{"formula": "Ba2ZrTiO6", "sg": "Pmm2", "xc": "DFT-PBE", "volume per atom [Å^3/atom]": 14}
{"formula": "Zn₆SeS₂Te₃", "sg": "P31m", "case": "+1.6% biaxial (0001) strain at constant perpendicular cell length", "xc": "DFT-PBEsol", "frequency of the lowest Γ-point optical mode (negative values denote imaginary frequencies) [1/cm]": 48.70}
{"formula": "titanium dioxide", "sg": "P4₂/nmc", "case": "lattice parameters set to HfO₂ values", "xc": "GLLB-SC", "conduction-band effective mass [mₑ]": 1.00, "experimental value": "unstrained TiO2 (anatase, I41/amd): electron mass = 1 m_e (single crystal)"}
{"formula": "Cu₂SSe", "sg": "P3m1", "case": "(0001) plane strained biaxially by -1.5%", "xc": "SevenNet-0 (machine-learned potential)", "volume per atom [Å^3/atom]": 18}
{"formula": "Zn₅S₄Te", "sg": "I-4m2", "case": "+1.5% biaxial (001) strain at constant perpendicular cell length", "xc": "DFT-PBEsol", "reciprocal of the direction-averaged inverse hole effective mass [mₑ]": 0.471, "strain energy per atom [meV per atom]": 4.030, "average in-plane stress (tensile positive) [GPa]": 2.202}
{"formula": "Si₂GeN₄", "sg": "P2₁/m", "case": "ε_[010] = +2%, uniaxial", "xc": "DFT-PBEsol", "conduction-band effective mass [mₑ]": 0.42}
{"formula": "tantalum vanadium oxide (TaVO₅)", "sg": "P2₁/m", "case": "under 6 GPa pressure", "xc": "r2SCAN+rVV10", "remark": "doubtful", "conduction-band effective mass [mₑ]": 5.12}
{"formula": "GeC₄Si₃", "sg": "P3m1", "case": "under 10 GPa pressure", "xc": "GFN1-xTB (tight binding)", "volume per atom [Å^3/atom]": 11}